First-principles data

Compound; Symmetry; Method; Result
ZnCr2VO6; P1; r2SCAN+U; "gap slope with pressure -7.8 meV/GPa; calculated gap slope with log volume 1.62 eV; calculated least direct gap slope with log volume 1.75 eV; log moment slope with log volume 0.23; hydrostatic bulk modulus 209 GPa"
Pt2Ge3; P6_3/mmc; r²SCAN; states at Fermi level with spin-orbit coupling 0.32 per eV per atom
Ca3C3Se; P-6m2; r²SCAN; "energy above hull 95 meV/atom; cohesive energy 5.29 eV/atom; density 2.94 g/cm³"
YAu3F12; R-3c; r2SCAN shifted to the HSE06 gap; "onset of direct absorption at 1 per μm 4.53 eV; calculated onset above band gap 0.22 eV; onset of direct absorption at 10 per μm 5.89 eV; direct absorption at 589 nm 0.00 per μm; efficiency of an ideal solar cell 0.5 μm thick by direct absorption 0.0 %"
RbBeSnBr5; C2/c; r2SCAN+rVV10; "electrons per atom (filled shells, Rb 4p) 6.0; band centre from the valence band top (filled shells, Rb 4p) -10.33 eV; electrons per atom (filled shells, Sn 5s) 1.9; band centre from the valence band top (filled shells, Sn 5s) -5.23 eV; electrons per atom (filled shells, Sn 5p) 1.4; electrons per atom (filled shells, Br 4p) 5.4"
Rb3HTe2O8; C2/m; r2SCAN shifted to the HSE06 gap; "refractive index at 589 nm (nearly perpendicular to the ab plane) 1.64; refractive index at 589 nm (along b) 1.69; refractive index at 589 nm (at 4° from a) 1.72"
Mn4ZnGa3; Pmmm; r²SCAN; "states at the Fermi level per eV per atom of its element (Mn 3d) 0.68; states at the Fermi level per eV per atom of its element (Zn 3d) 0.020; states at the Fermi level per eV per atom of its element (Ga 4s) 0.020; states at the Fermi level per eV per atom of its element (Ga 4p) 0.31"
TiSn(PO4)2; P21/m; r²SCAN; mean electron mass 8.30 electron masses
HgCd2In2Br6; P2/m; r2SCAN+rVV10; states at the Fermi level 0.033 per eV per atom
B1 BaTe; -; r2SCAN+rVV10; "electrons per atom (filled shells, Ba 5p) 6.0; band centre from the valence band top (filled shells, Ba 5p) -12.53 eV; electrons per atom (filled shells, Te 5s) 1.9; band centre from the valence band top (filled shells, Te 5s) -9.29 eV; electrons per atom (filled shells, Te 5p) 5.4; band centre from the valence band top (filled shells, Te 5p) -0.96 eV"
CaAgF3; Pnma; r²SCAN; "shear modulus 20.2 GPa; Young's modulus 55.2 GPa; Poisson ratio 0.37; density 4.52 g/cm³; hydrostatic bulk modulus 68.4 GPa; universal anisotropy index 0.59"
Ni(ClO4)2; R-3; r2SCAN+rVV10; elastic constant (C15) 1.5 GPa